Calculated properties

When Hf₂ZrS₂Se₄ (P3m1) is calculated with rSCAN, the calculated energy band gap is 0.7 eV. When TaPdS₂ (P6̄m2) is calculated with HSE, the calculated energy band gap is 0.0 eV. When BaSrCa2Sb2O (I4mm) (-3.6% biaxial strain in the (001) plane) is calculated with GGA-PBEsol, the calculated energy band gap is 0.4 eV. When A15 Nb₃Si (Pm3̄n) (+0.5% uniaxial strain along [110]) is calculated with LDA, the calculated energy band gap is 0.0 eV. Experiment gives unstrained Nb3Si (A15, Pm-3n) a band gap of 0 eV (a metal, no gap).